Computed values

Ti-Pt-Au compound Ti₂PtAu (space group P4/mmm), (110) facet, film 4.0 angstroms in thickness; DFT-PBEsol; mean density of states in a window of roughly ±0.2 eV centred on EF 1.715 states/eV per atom
Ir-Al compound IrAl₃ (space group R3̄m), (112̄0) facet, film 8.6 angstroms in thickness; DFT-r2SCAN; mean density of states in a window of roughly ±0.2 eV centred on EF 0.432 states/eV per atom
SnSi₂CGe₂ (space group Imm2); DFT-PBEsol (remark: doubtful); mean density of states in a window of roughly ±0.2 eV centred on EF 0.024 states/eV per atom
Ir3Pt (space group Pmmn), (010) surface, 5.8 Å film; DFT-PBE; mean density of states in a window of roughly ±0.2 eV centred on EF 1.353 states/eV per atom
Ta-Ni-Al compound TaNiAl₂ (space group I4̄m2), (100) facet, film 3.8 angstroms in thickness; DFT (LDA) (remark: doubtful); mean density of states in a window of roughly ±0.2 eV centred on EF 0.540 states/eV per atom
Ge2Sn (space group P-3m1); DFT-PBE; mean density of states in a window of roughly ±0.2 eV centred on EF 0.155 states/eV per atom
CoAgCu2 (space group P-6m2); DFT-r2SCAN; mean density of states in a window of roughly ±0.2 eV centred on EF 0.524 states/eV per atom; average band velocity magnitude at EF 5.428 10⁵ m/s; spin polarization near EF -41.68 %; highest spin magnetic moment among all atomic sites 1.994 μ_B
Ta6Mo (space group C2/m), (001) surface, 7.2 Å film; RPBE; mean density of states in a window of roughly ±0.2 eV centred on EF 1.026 states/eV per atom
(001) FeB-type TiSi surface, film 9.9 angstroms in thickness; DFT-PBEsol; mean density of states in a window of roughly ±0.2 eV centred on EF 0.811 states/eV per atom
titanium niobium oxide (TiNbO₄) (space group I4̄m2), (100) facet, film 5.9 angstroms in thickness; DFT-PBEsol; mean density of states in a window of roughly ±0.2 eV centred on EF 0.397 states/eV per atom; highest spin magnetic moment among all atomic sites 0.001 μ_B
(100) WGeSi surface (space group C2/m), film 4.1 angstroms in thickness; revPBE; mean density of states in a window of roughly ±0.2 eV centred on EF 0.508 states/eV per atom
Co-Cu compound CoCu₂ (space group P3̄m1); DFT-PBEsol; mean density of states in a window of roughly ±0.2 eV centred on EF 0.775 states/eV per atom; average band velocity magnitude at EF 3.867 10⁵ m/s; spin polarization near EF -55.15 %; highest spin magnetic moment among all atomic sites 1.504 μ_B
niobium nitride (Nb₄N₅) (space group I4/m), (001) facet, film 6.4 angstroms in thickness; rev-vdW-DF2; mean density of states in a window of roughly ±0.2 eV centred on EF 0.366 states/eV per atom
Ti-Nb compound Ti₅Nb (space group Cm), (010) facet, film 7.1 angstroms in thickness; DFT-r2SCAN; mean density of states in a window of roughly ±0.2 eV centred on EF 1.087 states/eV per atom
(110) CsCl-type LiHg surface (space group Pm3̄m), film 6.9 angstroms in thickness; DFT-r2SCAN; mean density of states in a window of roughly ±0.2 eV centred on EF 0.340 states/eV per atom
Sn₂SSe₂Te (space group Pm); DFT (LDA); mean density of states in a window of roughly ±0.2 eV centred on EF 0.123 states/eV per atom
scandium sulfide (ScS), (110) surface slab, ~9 Å thick; DFT-r2SCAN; mean density of states in a window of roughly ±0.2 eV centred on EF 0.696 states/eV per atom
Cr-Fe-Ni-Cu compound CrFeNiCu (space group P4mm), (110) facet, film 6.9 angstroms in thickness; DFT-PBE (remark: doubtful); mean density of states in a window of roughly ±0.2 eV centred on EF 1.129 states/eV per atom; spin polarization near EF -17.17 %; highest spin magnetic moment among all atomic sites 2.824 μ_B
molybdenum nitride (MoN) (space group P6₃/mmc); DFT-r2SCAN; mean density of states in a window of roughly ±0.2 eV centred on EF 0.364 states/eV per atom
tungsten ruthenium oxide (WRuO₄) (space group Cmmm); vdW-DF-C09; mean density of states in a window of roughly ±0.2 eV centred on EF 0.443 states/eV per atom
TiNbC (space group P3m1), (11-20) surface, 4.6 Å film; DFT-PBE; mean density of states in a window of roughly ±0.2 eV centred on EF 0.694 states/eV per atom
Pt-Au-Sn compound PtAuSn₈ (space group C222), (010) facet, film 11.8 angstroms in thickness; DFT-PBE (remark: doubtful); mean density of states in a window of roughly ±0.2 eV centred on EF 0.445 states/eV per atom
(0001) ordered Hf₀.₂₅Ti₀.₇₅ surface (space group P6₃/mmc), film 4.7 angstroms in thickness; DFT-PBEsol; mean density of states in a window of roughly ±0.2 eV centred on EF 1.563 states/eV per atom
HfTiSe4 (space group C2/m); DFT-PBEsol; mean density of states in a window of roughly ±0.2 eV centred on EF 0.218 states/eV per atom